DFT results

Zr2VMnGe2 (P-4m2) by PET-OMat-S (machine-learned potential) -> wavenumber of the lowest-lying optical phonon at the Brillouin zone centre (negative if imaginary) 101.9 cm^-1
Fe5GaAl4 (P4/mmm) by GGA-PBEsol -> wavenumber of the lowest-lying optical phonon at the Brillouin zone centre (negative if imaginary) 104.4 cm^-1
V3P (#82) by PET-OMat-S (machine-learned potential) -> wavenumber of the lowest-lying optical phonon at the Brillouin zone centre (negative if imaginary) 88.64 cm^-1
Ga2BP3 (#156) by GGA-PBEsol -> wavenumber of the lowest-lying optical phonon at the Brillouin zone centre (negative if imaginary) 74.39 cm^-1
IrPt4Ni5 (#123) by GGA-PBEsol -> wavenumber of the lowest-lying optical phonon at the Brillouin zone centre (negative if imaginary) 49.21 cm^-1
Pt4Cu5Ge (#2) by GGA-PBEsol -> wavenumber of the lowest-lying optical phonon at the Brillouin zone centre (negative if imaginary) 70.79 cm^-1
Co4PtAl5 (#123) by GGA-PBEsol -> wavenumber of the lowest-lying optical phonon at the Brillouin zone centre (negative if imaginary) 63.00 cm^-1
Mg2CdHgTe4 (#156) by GGA-PBEsol -> wavenumber of the lowest-lying optical phonon at the Brillouin zone centre (negative if imaginary) 20.89 cm^-1
FeTi2Si2 (#127) by GGA-PBEsol -> wavenumber of the lowest-lying optical phonon at the Brillouin zone centre (negative if imaginary) 122.6 cm^-1
RhCo4 (#139) by MACE-MPA-0 (machine-learned potential) -> wavenumber of the lowest-lying optical phonon at the Brillouin zone centre (negative if imaginary) 112.7 cm^-1
MgScNi (#63) by GGA-PBEsol -> wavenumber of the lowest-lying optical phonon at the Brillouin zone centre (negative if imaginary) 109.5 cm^-1
Ba2Pd6GeAs (R-3m) by SevenNet-0 (machine-learned potential) -> wavenumber of the lowest-lying optical phonon at the Brillouin zone centre (negative if imaginary) 48.35 cm^-1
TiAg4 (#87) by GGA-PBEsol -> wavenumber of the lowest-lying optical phonon at the Brillouin zone centre (negative if imaginary) 106.9 cm^-1
Hg4ZnSe4Te (#44) by GGA-PBEsol -> wavenumber of the lowest-lying optical phonon at the Brillouin zone centre (negative if imaginary) 18.97 cm^-1
Sc2CuGe2 (#12) by GGA-PBEsol -> wavenumber of the lowest-lying optical phonon at the Brillouin zone centre (negative if imaginary) 87.04 cm^-1
Ta6Nb (#148) by SevenNet-0 (machine-learned potential) -> wavenumber of the lowest-lying optical phonon at the Brillouin zone centre (negative if imaginary) 57.04 cm^-1
Ca2LaGa6 (#191) by r²SCAN -> wavenumber of the lowest-lying optical phonon at the Brillouin zone centre (negative if imaginary) 59.86 cm^-1
IrNi3CuAl5 (P4mm) by GGA-PBEsol -> wavenumber of the lowest-lying optical phonon at the Brillouin zone centre (negative if imaginary) 78.05 cm^-1
Sr2PbSnO6 (#14) by MACE-MPA-0+D3(BJ) (machine-learned potential) -> wavenumber of the lowest-lying optical phonon at the Brillouin zone centre (negative if imaginary) 73.67 cm^-1
Sc2Zr3Ni2 (#12) by PET-OMat-S (machine-learned potential) -> wavenumber of the lowest-lying optical phonon at the Brillouin zone centre (negative if imaginary) 73.15 cm^-1
Zr3Fe2Ir (#123) by PET-OMat-S (machine-learned potential) -> wavenumber of the lowest-lying optical phonon at the Brillouin zone centre (negative if imaginary) 66.86 cm^-1
AgAl7 (#166) by GGA-PBEsol -> wavenumber of the lowest-lying optical phonon at the Brillouin zone centre (negative if imaginary) 48.95 cm^-1
TaAlN2 (#156) by PET-OMat-S (machine-learned potential) -> wavenumber of the lowest-lying optical phonon at the Brillouin zone centre (negative if imaginary) 163.3 cm^-1
VCoPtPd (#119) by SevenNet-l3i5 (machine-learned potential) -> wavenumber of the lowest-lying optical phonon at the Brillouin zone centre (negative if imaginary) 102.2 cm^-1